GaAl3AsSb3 (Amm2), neutral Ga vacancy, 32-atom cell
functional: r²SCAN
mean radial displacement of the defect's first coordination shell (positive outward): -0.122 Å
maximum host-atom displacement Δr_max: 0.285 Å